## orthorhombic In<sub>6</sub>La<sub>5</sub>Sc in Immm
DFT-r2SCAN results
formation energy per atom: -0.61 eV per atom